Ga4Pd5Pt4 (I4/m) by r2SCAN → field gradient Vzz (Ga) 5.66 ×10²¹ V/m², field gradient's asymmetry (Ga) 0.31, quadrupole coupling size (Ga) 23.4 MHz, highest NQR line (Ga) 11.9 MHz
Cu4Pd15Pt (P4/mmm) by r2SCAN → electrons per atom (filled shells, Pd 4d) 9.3, band centre from the Fermi level (filled shells, Pd 4d) -2.66 eV, electrons per atom (filled shells, Pt 5d) 9.0, band centre from the Fermi level (filled shells, Pt 5d) -2.95 eV, electrons per atom (filled shells, Cu 3d) 9.8, band centre from the Fermi level (filled shells, Cu 3d) -2.02 eV
CaZn8 (I4/mmm) by r2SCAN → nearest neighbours (Zn–Zn) 2.59 Å, nearest neighbours (Ca–Zn) 2.95 Å
SrZn3 (Pmmn) by r2SCAN → colour CIELAB (L*) 86, colour CIELAB (a*) -1, colour CIELAB (b*) 12, colour CIELAB (C*) 12
Sr4TlSn3 (Pmm2), 119Sn Mössbauer spectrum by r2SCAN → mean isomer shift against CaSnO3 or SnO2 1.98 mm/s
CuTi2 (I4/mmm) by r2SCAN → elastic constant (C11) 214 GPa, elastic constant (C12) 74.6 GPa, elastic constant (C13) 114 GPa, elastic constant (C33) 174 GPa, elastic constant (C44) 90.8 GPa, elastic constant (C66) 47.7 GPa
Cu3RhY2 (Fmmm) by r2SCAN → states at the Fermi level per eV per atom of its element (Y 4d) 0.83, states at the Fermi level per eV per atom of its element (Rh 4d) 0.38, states at the Fermi level per eV per atom of its element (Cu 3d) 0.093
CaO10S3 (P21/c) by r2SCAN → shear modulus 19.5 GPa, Young's modulus 48.4 GPa, Poisson ratio 0.24, density 2.55 g/cm³, hydrostatic bulk modulus 31.0 GPa, universal anisotropy index 0.47
WZnZr2 (P4/mmm) by r2SCAN → field gradient Vzz (Zr) 3.43 ×10²¹ V/m², field gradient's asymmetry (Zr) 0.00, quadrupole coupling size (Zr) 14.6 MHz, highest NQR line (Zr) 4.38 MHz, field gradient Vzz (W) 20.6 ×10²¹ V/m², field gradient's asymmetry (W) 0.00
KAl3Si3O10(OH)2 (Cc) by r2SCAN → distance to the next valence band 0.00 eV
Rb3TeO4F (P-43m) by r2SCAN → bulk modulus 28 GPa
CuPd2Y4 (R-3m) by r2SCAN → unscreened plasma energy of free electrons 3.71 eV, lowest plasmon 11.38 eV, plasmonic quality −ε1/ε2 at 633 nm 0.58, sunlight absorbed by an opaque piece 40 %, daylight through a 10 nm film 50 %, width of hyperbolic range 0.00 eV
AsCl6HRb2 (Cm) by r2SCAN+rVV10 → nearest neighbours (H–Cl) 1.50 Å, nearest neighbours (As–Cl) 2.25 Å, nearest neighbours (Rb–Cl) 3.32 Å
FeMnZn6 (P4/mmm) by r2SCAN → colour CIELAB (L*) 76, colour CIELAB (a*) 1, colour CIELAB (b*) 1, colour CIELAB (C*) 2
AlAsPd6Sr2 (R-3m) by r2SCAN → mean Bader basin volume (Sr) 20.4 Å³, mean Bader basin volume (Pd) 24.1 Å³, mean Bader basin volume (Al) 7.2 Å³, mean Bader basin volume (As) 18.3 Å³
CrIr2Pt (P4/mmm) by r2SCAN → electrons per atom (filled shells, Cr 3d) 5.0, band centre from the Fermi level (filled shells, Cr 3d) -2.45 eV, electrons per atom (filled shells, Ir 5d) 7.9, band centre from the Fermi level (filled shells, Ir 5d) -3.52 eV, electrons per atom (filled shells, Pt 5d) 8.8, band centre from the Fermi level (filled shells, Pt 5d) -4.53 eV
NNb (P-62m) by r2SCAN → nearest neighbours (Nb–N) 2.04 Å
Au2BrCl3Cs6 (C2/m) by r2SCAN+rVV10 shifted to the HSE06 gap → refractive index at long wavelengths 1.78, electronic permittivity 3.17, refractive index at 589 nm 1.85, birefringence at long wavelengths 0.003, birefringence at 589 nm 0.010, Abbe number 15
CaAg6Zn6 (Immm) by r2SCAN → reflectance (450 nm) 72 %, reflectance (550 nm) 78 %, reflectance (633 nm) 81 %, reflectance (650 nm) 82 %
Cs2ZnSiO4 (Cmc21) by r2SCAN shifted to the HSE06 gap → refractive index at long wavelengths 1.69, electronic permittivity 2.84, refractive index at 589 nm 1.71, birefringence at long wavelengths 0.008, birefringence at 589 nm 0.008, Abbe number 54
AgAu2 (Immm) by r2SCAN → plasma frequency 8.18 eV, rms Fermi velocity 13.4 ×10⁵ m/s, resistivity times mean free path 10.0 ×10⁻¹⁶ Ω m², lowest plasma frequency 7.92 eV, highest plasma frequency 8.45 eV, resistivity times mean free path along best axis 9.65 ×10⁻¹⁶ Ω m²
Fe2NiU (P4/mmm) by r2SCAN → unscreened plasma energy of free electrons 4.45 eV, least unscreened plasma energy over polarisations 4.13 eV, lowest plasmon 12.36 eV, sunlight absorbed by an opaque piece 41 %, daylight through a 10 nm film 17 %, width of hyperbolic range 0.00 eV
Cu4IrZn (Cmmm) by r2SCAN → reflectance (450 nm) 59 %, reflectance (550 nm) 62 %, reflectance (633 nm) 61 %, reflectance (650 nm) 61 %
Hf2NiP (P21/m) by r2SCAN → resistivity times mean free path along worst axis 41.7 ×10⁻¹⁶ Ω m²
Sc8GeTe3 (Pm) by r2SCAN → volume 23.2 Å³/atom
OPb (Fmm2) by r2SCAN+rVV10 → electron mass within layers 0.37 m_e, electron density of states mass 1.3 m_e, effective density of conduction states at 300 K 3.9e+19 per cm³, distance to the next conduction band 0.91 eV, hole mass 1.0 m_e, hole mass within layers 2.4 m_e
BaGeO3 (P-62m) by r2SCAN → bulk modulus 57 GPa
Al3C3Mo4Y2 i-MAX phase by r2SCAN → electrons per atom (filled shells, C 2p) 3.1, band centre from the Fermi level (filled shells, C 2p) -4.49 eV
Ba2BiMnS5 (Cmc21) by r2SCAN+rVV10 → distance to the next valence band of its spin 0.00 eV
La2PdTe3 (Pnma) by r2SCAN+rVV10 → mean electron effective mass 0.74 m_e
boron subarsenide (AsB6) by r2SCAN → nearest neighbours (B–B) 1.73 Å, nearest neighbours (B–As) 2.00 Å
CsKOSe2Si (P-1) by HSE06 → calculated band gap 3.68 eV